Computed values

Within r2SCAN+rVV10, the reaction SiH3* → SiH2* + H* (decomposition of an adsorbed fragment; the group's H moves to a surface Si atom that is three or more bonds from its site, and its Si atom bonds to a surface Si atom that is two bonds from its site) at the two atoms of one dimer (Si-SiH3 and Si-H) on otherwise clean Si(001)-2×1 under −3.0% in-plane strain (2.22 nm² surface cell) is found to have a H-Si distance at the transition state (a bond that the reaction forms) of 1.64 Å, a Si-Si distance at the transition state (a bond that the reaction forms) of 3.21 Å, a Si-H distance at the transition state (a bond that the reaction breaks) of 2.06 Å and a lower bound on the transition state's imaginary frequency of 358 cm-1.